First-principles data

Ba3Hf2TiS9 (space group P63/mmc) by r2SCAN → net magnetization 0.00 Bohr magnetons per atom
NaPt₂S₃ (space group P6₃mc) by optB86b-vdW → net magnetization 0.00 Bohr magnetons per atom
GeNiO₃ (space group R3̄) by r²SCAN+U → net magnetization 0.00 Bohr magnetons per atom
Al2S3 (space group Cmc21) by r²SCAN+rVV10 → net magnetization 0.00 Bohr magnetons per atom
O₁₆Po₇Pt (space group C2) by PBEsol → net magnetization 0.00 Bohr magnetons per atom
spinel Co₃S₄ by r2SCAN → net magnetization 0.00 Bohr magnetons per atom
AlSi2C4P (space group I-42m) by r2SCAN → net magnetization 0.00 Bohr magnetons per atom
CF₂Y₂ (space group P6₃mc) by r2SCAN → net magnetization 0.00 Bohr magnetons per atom
C₆HfZr₅ (space group C2/m) by r2SCAN → net magnetization 0.00 Bohr magnetons per atom
CuMg3O4 (space group I41/acd) by r²SCAN+U+rVV10 (remark: the magnetic order is undecided) → net magnetization 0.00 Bohr magnetons per atom
Na4CaCd12In12 (space group I-43m) by r2SCAN → net magnetization 0.00 Bohr magnetons per atom
Ru3O8 (space group Pmma) by r2SCAN → net magnetization 0.00 Bohr magnetons per atom
FeH₆LiY (space group F4̄3m) by r2SCAN → net magnetization 0.00 Bohr magnetons per atom
AlO₄V (space group Imma) by r2SCAN → net magnetization 0.00 Bohr magnetons per atom
AgLa₃ (space group P4/mmm) by r2SCAN (remark: the magnetic order is undecided) → net magnetization 0.22 Bohr magnetons per atom
Li3SrNiBi5 (space group C2/m) by r²SCAN+rVV10 → net magnetization 0.00 Bohr magnetons per atom
Pt₈Si₅Zn₃ (space group Pm) by r2SCAN → net magnetization 0.00 Bohr magnetons per atom
ZrWRe2N6 (space group R3) by r2SCAN → net magnetization 0.00 Bohr magnetons per atom
MnO₁₆Po₇ (space group C2) by r2SCAN → net magnetization 0.00 Bohr magnetons per atom
Al₂BiLaO₆ (space group R3) by r2SCAN → net magnetization 0.00 Bohr magnetons per atom
MnNi4Ga3 (space group R-3m) by r2SCAN → net magnetization 0.57 Bohr magnetons per atom
Mo₂N₃Ti₂ (space group I4/mmm) by r2SCAN → net magnetization 0.00 Bohr magnetons per atom
BeNa₂Se₂ (space group P4̄m2) by r2SCAN → net magnetization 0.00 Bohr magnetons per atom
CoAl(BO3)2 (space group P21/c) by r2SCAN → net magnetization 0.00 Bohr magnetons per atom